At the PET-OMat-S (machine-learned potential) level, ScRuFe2O6 (space group R3) (remark: without LO-TO splitting) shows a highest phonon wavenumber at q = 0 (without LO–TO splitting) of 600 cm⁻¹.

At the vdW-DF-C09 level, Rb2S (space group Pnma) shows a hole eff. mass (directional harmonic avg.) of 1.610 m_0.

At the PBE+D4 level, Tl8C4Te2SeS (space group R3m) (+2% isotropic strain within the (11-20) plane) (remark: doubtful: it includes the strain energy of another functional's geometry) shows an E_strain of -0.838 meV/atom.

According to PBEsol, TaNb5AsP5 (space group Cm) (+2.25% isotropic strain within the (010) plane) has a d_max from Nb to its first coordination shell of 2.629 Å and an ε⊥ (normal to the (010) plane) of -1.819 %.

At the PBE+D3(BJ) level, WMoSe4 (space group P-6m2) shows a cell volume per atom of 19.8 A^3/atom.

According to PBE, In3Ga4As7 (space group R3m) has a cell volume per atom of 26.3 A^3/atom.

At the LDA level, 24R-SiC (+3.6% isotropic strain within the (0001) plane) shows a unit-cell parameter a of 3.178 Å, a lattice constant c of 59.76 Å, a crystallographic density Dx of 3.058 g cm⁻³, a mean nearest-neighbour distance of 1.887 Å, a shortest center-to-vertex distance in the C coordination polyhedron of 1.886 Å and a d_max from C to its first coordination shell of 1.933 Å. Experiment gives unstrained SiC (21R, R3m) a = 3.08, c = 52.89 Å. Experiment gives unstrained SiC (α (6H), P63mc) a density of 3.2 g/cm³.

According to r²SCAN, vacancy-ordered double perovskite Cs2SnI6 (-1% isotropic strain within the (001) plane) (remark: without LO-TO splitting) has a highest phonon wavenumber at q = 0 (without LO–TO splitting) of 160 cm⁻¹.

According to r2SCAN+rVV10, In2AlP3 (space group P3m1) has a frequency of the lowest Γ-point optical mode (negative values denote imaginary frequencies) of 50.72 cm⁻¹.

At the LDA level, BiSbTe3 (space group P21/m) ((001) plane strained biaxially by +1%, remaining dimensions unchanged) shows an E_strain of 1.892 meV/atom and a mean in-plane stress σ∥ (positive = tensile) of 0.931 GPa.

According to CHGNet 0.3.0 (machine-learned potential), CuGaW2O8 (space group P2) ((100) plane strained biaxially by +1.5%, remaining dimensions unchanged) has an E_strain of 4.583 meV/atom and a mean in-plane stress σ∥ (positive = tensile) of 4.178 GPa.

At the PBEsol level, Lu2RhCoC2 (space group Pmmm) (+0.75% biaxial strain in the (100) plane) shows a N(E) within ~0.2 eV of EF of 0.545 states/eV per atom, an E_strain of 2.023 meV/atom and a mean in-plane stress σ∥ (positive = tensile) of 2.916 GPa.